Calculated properties

Ga2SiF6 in Fm-3m by r²SCAN → ⟨q<sub>Bader</sub>⟩(Ga) 0.93 e, ⟨q<sub>Bader</sub>⟩(Si) 3.41 e, ⟨q<sub>Bader</sub>⟩(F) -0.88 e
Ga<sub>4</sub>Au<sub>4</sub>Ag<sub>3</sub> in P-1 by r²SCAN → ⟨q<sub>Bader</sub>⟩(Ag) 0.16 e, ⟨q<sub>Bader</sub>⟩(Au) -0.56 e, ⟨q<sub>Bader</sub>⟩(Ga) 0.44 e
Ni<sub>4</sub>ScY in F-43m by r²SCAN → ⟨q<sub>Bader</sub>⟩(Y) 1.49 e, ⟨q<sub>Bader</sub>⟩(Sc) 1.48 e, ⟨q<sub>Bader</sub>⟩(Ni) -0.74 e
Ga<sub>6</sub>Fe<sub>6</sub>Sc in Immm by r²SCAN → ⟨q<sub>Bader</sub>⟩(Sc) 1.54 e, ⟨q<sub>Bader</sub>⟩(Fe) -0.09 e, ⟨q<sub>Bader</sub>⟩(Ga) -0.16 e
VTl<sub>2</sub>I<sub>4</sub>Br<sub>2</sub> in C2/m by r²SCAN+U+rVV10 → ⟨q<sub>Bader</sub>⟩(Tl) 0.66 e, ⟨q<sub>Bader</sub>⟩(V) 1.58 e, ⟨q<sub>Bader</sub>⟩(I) -0.47 e, ⟨q<sub>Bader</sub>⟩(Br) -0.50 e
Rb<sub>2</sub>In<sub>2</sub>B<sub>2</sub>P<sub>4</sub>O<sub>18</sub>H<sub>2</sub> in P-1 by r²SCAN → ⟨q<sub>Bader</sub>⟩(Rb) 0.90 e, ⟨q<sub>Bader</sub>⟩(In) 2.14 e, ⟨q<sub>Bader</sub>⟩(H) 0.62 e, ⟨q<sub>Bader</sub>⟩(B) 2.46 e, ⟨q<sub>Bader</sub>⟩(P) 3.89 e, ⟨q<sub>Bader</sub>⟩(O) -1.54 e
C10H2N4O8Pb3 in C2/c by r²SCAN+rVV10 → ⟨q<sub>Bader</sub>⟩(Pb) 1.45 e, ⟨q<sub>Bader</sub>⟩(C) 1.07 e, ⟨q<sub>Bader</sub>⟩(O) -1.26 e, ⟨q<sub>Bader</sub>⟩(N) -1.32 e, ⟨q<sub>Bader</sub>⟩(H) 0.12 e
SnIn<sub>3</sub>I<sub>5</sub> in C2/c by r²SCAN+rVV10 → ⟨q<sub>Bader</sub>⟩(In) 0.64 e, ⟨q<sub>Bader</sub>⟩(Sn) 0.96 e, ⟨q<sub>Bader</sub>⟩(I) -0.58 e